Simulation summary

| formula | space group | theory | remark | bulk-to-shear modulus ratio | P-wave velocity V_P [km s⁻¹] | v_t [km s⁻¹] | mean sound velocity v_m [km s⁻¹] | T_Debye [K] | minimum lattice thermal conductivity [W/(m K)] |
|---|---|---|---|---|---|---|---|---|---|
| Y2MgTe4 | C2/m, no. 12 | r2SCAN+rVV10 | - | 1.81 | 3.62 | 2.04 | 2.27 | 213 | 0.42 |
| SrCa2AuN | P4/mmm, no. 123 | DFT-r2SCAN | metallic, and in good metals electrons carry most of the heat | 1.83 | 4.21 | 2.37 | 2.63 | 272 | 0.60 |
| PdAgAl2 | P4/mmm, no. 123 | DFT-r2SCAN | metallic, and in good metals electrons carry most of the heat | 2.90 | 5.20 | 2.53 | 2.84 | 342 | 0.94 |
| La2Ir3PtSi4 | P-4m2, no. 115 | DFT-r2SCAN | metallic, and in good metals electrons carry most of the heat | 2.63 | 4.89 | 2.46 | 2.76 | 315 | 0.80 |
| calcium carbide (CaC2) | Immm, no. 71 | DFT-r2SCAN | - | 3.17 | 6.38 | 3.01 | 3.38 | 397 | 1.1 |
| BiIn2GaS6 | P21/m, no. 11 | r2SCAN+rVV10 | - | 1.72 | 3.87 | 2.22 | 2.46 | 257 | 0.57 |
| Fe12As5 | R32, no. 155 | DFT-r2SCAN | metallic, and in good metals electrons carry most of the heat | 2.72 | 4.83 | 2.40 | 2.69 | 341 | 0.97 |
| K2Tl2IrO6 | C2/m, no. 12 | DFT-r2SCAN | metallic, and in good metals electrons carry most of the heat | 2.09 | 3.86 | 2.09 | 2.33 | 274 | 0.70 |
| NiCo(PO4)2 | P21/m | r2SCAN+U | - | 1.24 | 6.06 | 3.78 | 4.16 | 561 | 1.6 |
| BaPdGa6 | P4/mmm, no. 123 | DFT-r2SCAN | metallic, and in good metals electrons carry most of the heat | 2.02 | 4.09 | 2.23 | 2.49 | 272 | 0.64 |
| CsH3Se2O8 | P21/c, no. 14 | DFT-r2SCAN | - | 2.16 | 2.64 | 1.41 | 1.58 | 189 | 0.49 |
| CaCl2-type calcium bromide | - | r2SCAN+rVV10 | - | 2.19 | 3.46 | 1.85 | 2.06 | 193 | 0.39 |